DFT results

Q: What does RPBE ΔSCF on r²SCAN+rVV10 geometries give for a surface Pt atom (bonded to 12 Pt; 2.3 Å below the surface's top heavy atom; one of 16 alike) of clean Pt(111)?
A: The binding energy Eb of the platinum 4f7/2 level with respect to the Fermi energy after calibration to one experimental line is 71.02 eV and the platinum 4f7/2 core-electron binding energy shift (ΔCEBE) from the same level in the substrate is -0.04 eV.